First-principles data

* FeTaSe3 in Cmc21: r2SCAN+rVV10 mean Bader charge on iron atoms 0.67 e, mean Bader charge on tantalum atoms 1.70 e, mean Bader charge on selenium atoms -0.79 e
* Mn₂Pd₆Pt in C2/m, No. 12: r²SCAN shear modulus 57.6 GPa, elastic modulus (E) 155 GPa, transverse contraction ratio 0.35, ρ 11.7 g/cm³, bulk modulus −V(∂P/∂V) 170 GPa, A^U 1.7
* Sc₃SeTe in P2₁/m, No. 11: r²SCAN 4p orbital population per Se atom (occupied states) 4.7, DOS-weighted average of E − EF over occupied Se 4p states -5.43 eV
* Ho3In5 in Cmcm: r²SCAN L* (CIELAB colour) 79, CIELAB a* (+ red, − green) 2, b* 2, CIE 1976 a,b chroma 3
* ScRuSb in P-62m: r²SCAN ε″ (interband, 3 eV) 17, ε″ (interband, 5 eV) 8.1
* MoO₁₂P₃Ti in R3c, No. 161: r2SCAN+U ab-plane effective electron mass 8.8 m_0, electron m* (∥ c) 5.4 m_0
* Co₄Sb₂Sc in P4₂/mnm, No. 136: r²SCAN Co NQCC (absolute value) 24.5 MHz, maximum cobalt nuclear quadrupole resonance (NQR) frequency 4.97 MHz, Sb-site Vzz 7.99 ×10²¹ V/m², asymmetry parameter of the electric field gradient at Sb 0.07, Sb NQCC (absolute value) 105 MHz, maximum antimony nuclear quadrupole resonance (NQR) frequency 31.4 MHz
* RhRuSe₄Ti in Cm, No. 8: HSE magnitude of the largest Ti magnetic moment within atomic spheres 0.76 Bohr magnetons
* NiPt₃W in C2/c, No. 15: r²SCAN W–Pt nearest-neighbor distance 2.68 Å, dNN(Pt–Pt) 2.69 Å, Ni–Pt nearest-neighbor distance 2.70 Å
* AsBaBeH in P4/nmm, No. 129: r²SCAN energy above the convex hull 102 meV atom⁻¹, cohesive energy Ec 3.49 eV per atom, ρ 4.77 g/cm³
* AgAs₂La in Fmm2, No. 42: r²SCAN g(EF) 0.18 per eV per atom
* Al₂CoFeHf₂Ir₂ in P-4m2, No. 115: r²SCAN elastic stiffness C11 362 GPa, elastic stiffness C12 115 GPa, elastic stiffness C13 143 GPa, elastic stiffness C33 334 GPa, elastic stiffness C44 125 GPa, elastic stiffness C66 94.7 GPa